crystal; space group; method; remark; enthalpy of formation [eV atom⁻¹]
rhombohedral PtNi3Si8; R-3m; DFT-PBEsol; doubtful: it includes the strain energy of another functional's geometry; -0.43
NbWSe2Te2; P3m1; r²SCAN+rVV10; doubtful: it includes the strain energy of another functional's geometry; -0.50